[r²SCAN] BaMgB2O5 [C2], under biaxial strain of -0.5% in the (100) plane: lowest optical phonon at the zone centre (negative if imaginary) = 116.0 cm⁻¹